DFT results

Within GAM, HfS6Se2Zr3 [#10] (remark: doubtful: it includes the strain energy of another functional's geometry) is found to have a formation energy of -1.05 eV/atom.
Within r2SCAN, CdCu2Se2SiTe2 [#42] is found to have a formation energy of -0.33 eV/atom.
Within PBEsol, Cu2Ga2SeTe3 [#8] is found to have a formation energy of -0.26 eV/atom.
Within PET-OMat-S (machine-learned potential), BaCaSr3Zn [#139] is found to have a formation energy of -0.06 eV/atom.
I5KNa4 [#139] was studied in PET-MAD-S 1.6+D3(BJ) (machine-learned potential), where its formation energy equals -1.72 eV/atom.
Within r2SCAN+D3(BJ)-ATM+SOC, CaINSr [#166] (remark: doubtful: it includes the strain energy of another functional's geometry) is found to have a formation energy of -1.46 eV/atom.
Al4CaMg4N8Sr [#1] was studied in LDA (remark: doubtful: it includes the strain energy of another functional's geometry), where its formation energy equals -1.35 eV/atom.
Within r2SCAN, AgCuGa2SeTe3 [#1] is found to have a formation energy of -0.38 eV/atom.